Calculated properties

Hf2GaN (R3m), (11-20)-oriented surface, 9.5 Å thick; vdW-DF3-opt1 (remark: doubtful: it includes the strain energy of another functional's geometry); surface energy 2.2 J/m2
ZnAl3 (P4/mmm), (110)-oriented surface, 6.0 Å thick; HISS (remark: doubtful: it includes the strain energy of another functional's geometry); surface energy 1.1 J/m2
TiZn (P4/mmm), (101)-oriented surface, 4.5 Å thick; r2SCAN meta-GGA; surface energy 1.9 J/m2
Ag7Cu3 (P4/mmm), (101)-oriented surface, 8.5 Å thick; r2SCAN meta-GGA; surface energy 1.3 J/m2
PdAl4Si (I41/amd), (110) surface, 4.2 Å film; TM (remark: doubtful: it includes the strain energy of another functional's geometry); surface energy 1.4 J/m2
MgMnP (P4/nmm), (100)-oriented surface, 9.3 Å thick; HSE06 hybrid DFT (remark: doubtful: it includes the strain energy of another functional's geometry); surface energy 0.8 J/m2
Hf5C4N (C2/m), (100)-oriented surface, 18.7 Å thick; r2SCAN meta-GGA; surface energy 4.2 J/m2
CdSnO3 (Pnma), (100)-oriented surface, 11.2 Å thick; MS0 (remark: doubtful: it includes the strain energy of another functional's geometry); surface energy 1.2 J/m2
SrMgZn2F8 (Cmmm), (010) surface, 7.0 Å film; MACE-MPA-0 (machine-learned potential); surface energy 0.4 J/m2
Pd3Al (I4/mcm), (101)-oriented surface, 4.4 Å thick; HSE06 hybrid DFT (remark: doubtful: it includes the strain energy of another functional's geometry); surface energy 1.4 J/m2
Ta5W (P4/mmm), (110)-oriented surface, 4.6 Å thick; HISS (remark: doubtful: it includes the strain energy of another functional's geometry); surface energy 3.0 J/m2
Sc5Al3 (I4/mmm), (100)-oriented surface, 8.7 Å thick; r²SCAN+rVV10; surface energy 1.4 J/m2
BaCaZn (P4/mmm), (110)-oriented surface, 10.9 Å thick; SOGGA (remark: doubtful: it includes the strain energy of another functional's geometry); surface energy 0.5 J/m2
K2HOBr (P21/m), (100)-oriented surface, 12.6 Å thick; r2SCAN meta-GGA; surface energy 0.2 J/m2
SrRuIrGa2 (I-4m2), (100) surface, 12.7 Å film; MS1 (remark: doubtful: it includes the strain energy of another functional's geometry); surface energy 1.5 J/m2
Au8CuIn2 (Immm), (001)-oriented surface, 5.9 Å thick; DFT (PBEsol); surface energy 1.0 J/m2